Simulation summary

In3NPAs (Cm), (010) surface, 6.1 Å film by PBE => surface formation energy 0.6 J m⁻²